Calculated properties

Q: What does PBEsol + Landauer transport give for the (0001) hcp Ru/(110) bcc Mo heterojunction (energetically best of 3 small realizations, bottom/top, coincidence cell of 15:14 surface cells, strained by ≤ 1.4%, close-packed directions 11° apart, ≈25% of atoms swapped at random between the two planes in contact) (remark: the same calculation in r2SCAN missed its lab check on sharp joins of pure metals; the mixing is imposed, and needn't be stable)?
A: The resistance-area product is 0.766 fΩ m², the average reflection probability R for electrons incident from the lower Ru side is 59.1 %, the average reflection probability R for electrons incident from the upper Mo side is 44.6 % and the ballistic Landauer conductance per unit area is 0.6768 ×10¹⁵ S/m².

Task: estimate the PBE0-D3(BJ) result for the gas-phase reaction ZnMe(NHiPr) → ZnHMe + HN=CMe2 (remark: not checked against measurements).
Answer: one-step enthalpy of the transition state relative to the reactants at 298 K 154.9 kJ/mol and one-step activation entropy at 298 K and 1 bar -16 J/(mol K)

Task: estimate the HSE06 on r²SCAN geometries result for an O atom (bonded to 3 In; 2.85 Å from the defect) at an O vacancy (charge +2; the missing O was bonded to 2 In, 1 Ga and 1 Zn; nearest metals Zn at 2.1 Å, In at 2.5 Å, In at 2.5 Å, Ga at 2.7 Å and In at 3.5 Å) in amorphous oxide with a metal composition of In:Ga:Zn = 3:1:1 (remark: such values missed their lab check; a learned potential made the glass; includes a lasting rearrangement of the glass).
Answer: ¹⁷O quadrupole coupling C_Q (eQV_zz/h) 6.37 MHz

Q: What does r²SCAN give for substitutional hydrogen on an oxygen site, H_O, in amorphous indium gallium zinc oxide (In:Ga:Zn = 1:3:2) (Ga–H–In bridge in charge state +1, Ga–H 1.69 Å, H–In 1.98 Å, min. H···O separation 2.69 Å) (remark: a learned potential made the glass; this method's wavenumbers just missed their lab check)?
A: The largest harmonic wavenumber of the hydrogen vibrations is 1514 cm^-1 and the net charge on H by Bader partitioning is -0.48 e.